Computed values

W3SSe5 (P3m1), on the lattice of Zr3SSe5
functional: GFN1-xTB (tight binding)
remark: doubtful: it relaxed to a cell whose proportions differ from the given one's by over 8%
density of states within about 0.2 eV of the Fermi level: 1.530 states/eV per atom